## interstitial O in amorphous In-Ga-Zn oxide (In:Ga:Zn = 3:1:2), at a site where it rests at charge 0 as a peroxide ion, with O bonded to In at 2.15 Å, In at 2.17 Å, and O bonded to Zn at 2.00 Å, In at 2.26 Å
DD-PBE0 results
remark: a learned potential made the glass; not checked against measurements, and a related check on crystals missed; a single hole may be bound too weakly; one site in one model
effective U of the defect: -0.54 eV

## the gas-phase dissociative electron attachment e⁻ + TiOF → TiO⁻ + F
ωB97M-V//ωB97X-D3(BJ) results
remark: not checked against measurements
thermochemical threshold at 0 K: 4.72 eV

## InGaZnO4 in the amorphous state, O atom (neighbours Ga at 1.83 Å (which has 4 O), Ga at 1.90 Å (3 O), In at 2.27 Å (6 O); 4.88 Å from the defect) at an O vacancy holding one H (charge 0; as H on metal; the missing O was bonded to 2 Ga and 1 Zn; nearest metals Ga at 1.9 Å, Zn at 2.5 Å, Ga at 2.9 Å, Ga at 3.0 Å and In at 3.6 Å)
DFT-r2SCAN results
remark: not checked against measurements; a learned potential made the glass; this form is never the stable one in HSE06
one-third of the trace of the ¹⁷O hyperfine tensor: -26.7 MHz
smallest-magnitude ¹⁷O A-tensor principal component: -14.7 MHz
intermediate-magnitude principal value of the ¹⁷O hyperfine tensor: -14.9 MHz
principal value of A(¹⁷O) with the largest magnitude: -50.6 MHz

## amorphous In-Ga-Zn oxide (In:Ga:Zn = 1:1:4), O atom (bonded to 1 In and 3 Zn at 1.96 to 2.19 Å), defect-free, quenched sample 3
DFT-r2SCAN results
remark: such values missed their lab check; a learned potential made the glass
¹⁷O quadrupole coupling constant (C_Q): -2.84 MHz
quadrupolar asymmetry: 0.46

## reaction Ru(Me-amd)2* → Ru(CH3NC(CH3)NCH2)(Me-amd)* + H* on Al-terminated RuAl(100), Me-amd: N,N'-dimethylacetamidinate
harmonic transition-state theory on RPBE//rev-vdW-DF2 results
remark: the barrier may be too low, as DFT didn't follow the whole path
log₁₀ of the forward rate constant kf (s⁻¹) at 200 °C: -3.5
log₁₀ of the forward rate constant kf (s⁻¹) at 300 °C: -0.8
log₁₀ of the forward rate constant kf (s⁻¹) at 400 °C: 1.1
base-10 logarithm of the per-site reverse rate constant in s⁻¹ at 300 °C and unit coverages: -2.5

## reaction Ta((CH3)3CNH)(NH)* → Ta((CH3)3CNH)N* + H* on N-terminated ε-TaN(10-11)
r2SCAN+rVV10//rev-vdW-DF2 results
remark: the same calculation in rev-vdW-DF2 missed its lab check
activation energy (Ea) relative to the adsorbed reactant state: 0.77 eV

## Ir(EtCp)(cod) adsorbed on Si-terminated IrSi(011) (axes b < a < c), cod: 1,5-cyclooctadiene
rev-vdW-DF2 results
remark: this method missed its lab check on binding energies
G_ads (harmonic), 10 Pa, 200 °C: 0.10 eV
G_ads (harmonic), 10 Pa, 300 °C: 0.40 eV
G_ads (harmonic), 10 Pa, 400 °C: 0.70 eV

## pristine W(110), reaction SiMe3Cl → SiMe3* + Cl* (SiMe3Cl = chlorotrimethylsilane), simulation cell cross-section 1.13 nm²
optB88-vdW//r2SCAN+rVV10 results
remark: r2SCAN+rVV10 missed its lab check on barriers
transition-state energy relative to the adsorbed state: 0.56 eV
transition-state level, with the zero of energy at the separated reactants: -0.16 eV